r2SCAN+rVV10 predicts that Sr₂GaSnSe₅ (Cmc2₁, No. 36) has a mean Bader charge on strontium atoms of 1.52 e, a mean Bader charge on gallium atoms of 1.04 e, a mean Bader charge on tin atoms of 1.12 e and a mean Bader charge on selenium atoms of -1.04 e. r2SCAN+rVV10 predicts that BaSrRhP (Amm2, No. 38) has a reflectance (λ = 450 nm) of 42 %, a reflectance (λ = 550 nm) of 46 %, a reflectance (λ = 633 nm) of 51 % and a reflectance (λ = 650 nm) of 50 %. r2SCAN shifted to the HSE06 gap predicts that Cd₂Os(CN)₆ (P3̄1m, No. 162) has an energy at which direct absorption first reaches 1 per micrometre of 3.76 eV, a theoretical onset energy in excess of the band gap E_g of 0.03 eV, an energy at which direct absorption first reaches 10 per micrometre of 4.24 eV, an α_dir(589 nm) of 0.00 per μm and a photovoltaic efficiency limit of a 0.5 μm film from direct optical transitions of 0.4 %. HSE gives NaMn7O12 (Im-3) a theoretical energy gap for one spin direction of 4.27 eV. r2SCAN+rVV10 gives C10H18OS4 (P21) a minimum carbon–hydrogen bond distance d_min of 1.09 Å, a minimum carbon–oxygen bond distance d_min of 1.21 Å and a minimum carbon–sulfur bond distance d_min of 1.80 Å. r2SCAN+U gives Li₂AgPuCl₆ (R3, No. 146) a V_zz(Ag) of 2.65 ×10²¹ V/m² and a (V_xx − V_yy)/V_zz at the Ag site of 0.03. r²SCAN predicts that Y2Pt3AuGe4 (P-4m2) has a minimum platinum–germanium bond distance d_min of 2.41 Å, a minimum gold–germanium bond distance d_min of 2.57 Å and a minimum yttrium–germanium bond distance d_min of 3.25 Å. r²SCAN gives TiMoN₂ (P4/mmm, No. 123) a stiffness coefficient c11 of 439 GPa, a stiffness coefficient c12 of 300 GPa, a stiffness coefficient c13 of 117 GPa, a stiffness coefficient c33 of 646 GPa, a stiffness coefficient c44 of 93.4 GPa and a stiffness coefficient c66 of 274 GPa.